{"formula": "Mg2ZnCd2S2Te3", "sg": "Cm, monoclinic", "xc": "GW (G₀W₀@HSE06)", "computed Eg [eV]": 2.21}